Calculated properties

Compound, Space group, Theory, Remark, Magnetic moment [μB/atom]
Lu2NiSi6, No. 12, DFT (r2SCAN), -, 0.00
Mg6Be6PbSn11P24, No. 5, r2SCANh, -, 0.00
Bi2TiO5, Cm, DFT (r2SCAN), -, 0.00
Hf9Ta7N24, No. 6, DFT (r2SCAN), -, 0.00
Ca7RuO7, No. 129, DFT (r2SCAN), the magnetic order is undecided, 0.06
LiCa2Mg2AlN4, C2/m, DFT (r2SCAN), -, 0.00
Pt2Br3F5, P-1, rev-vdW-DF2, -, 0.00
RbGdO2, No. 166, r2SCAN+rVV10, -, 0.00
Ca2HfTiO6, No. 14, DFT (r2SCAN), -, 0.00
Cs16K2Ti4O17, P-1, DFT (r2SCAN), -, 0.00
Sc16Ge11Se, P-4, DFT (r2SCAN), the magnetic order is undecided, 0.07
HfZrOs2Ir2Al2, No. 115, DFT (r2SCAN), -, 0.00